Computed values

With hybrid DFT (HSE06), we obtain for LaO(IO3) [Cc] a calculated band gap of 3.32 eV.

With DFT (r2SCAN), we obtain for Sr2Rh2Ir3B4 [Fmmm] a density of 10.54 g/cm³, an energy above competing phases of -17 meV/atom, a cohesive energy of 6.17 eV/atom and a states at Fermi level of 0.29 per eV per atom.

Calculations on ThPb3 [Pm-3m] with anisotropic Eliashberg theory in r2SCAN yield a superconducting temperature by anisotropic Eliashberg theory in r2SCAN of 3.9 K. In the lab, it shows a superconducting temperature of 5.55 K (AuCu3 type).

With BEEF-vdW, we obtain for Ca3InAs3 [Cm] an energy of formation of -0.94 eV/atom.

Calculations on ThCN [C2/m] with r2SCAN+rVV10 yield an energy of formation of -1.16 eV/atom.

Calculations on MgIn2Sn2 [C2/m] with r2SCAN, for the best-conducting or the mean polarisation yield an energy of the lowest plasmon for the best-conducting or the mean polarisation of 12.21 eV.

With DFT (r2SCAN), we obtain for CaSnSiO5 [C2/c] a density of 4.52 g/cm³, an energy above competing phases of -3 meV/atom and a cohesive energy of 5.78 eV/atom. When CaSnSiO5 (C2/c) is measured, the density is 4.3 g/cm³ (malayaite).

Calculations on NaAgMgTe2 [Pmc21] with r2SCAN+rVV10 yield a net moment of 0.00 μB/atom.